{"compound": "thermal ALD of Ru on Ru(0001) from Ru(EtCp)2, then O3", "system": "doses: 10 Pa for 2 s then 100 Pa for 10 s, with 5 s purges", "method": "a mean-field microkinetic model on r2SCAN+rVV10//rev-vdW-DF2 (worse than guessing on published processes)", "remark": "this model missed its lab check; the model has no sink for the precursor's carbon, so any that stays limits growth; no growth of Ru, with solid RuO2 favoured; that may be false, as this functional puts deposition too far uphill", "net GPC (Ru, 100 °C) [atoms/nm²]": 0.00, "net GPC (Ru, 200 °C) [atoms/nm²]": 0.00}